Task: estimate the r2SCAN result for Pt4NiLa2Si3 (P-4m2, no. 115).
Answer: worst-axis ρ_0λ 40.0 ×10⁻¹⁶ Ω m² and degree of transport spin polarisation 8 %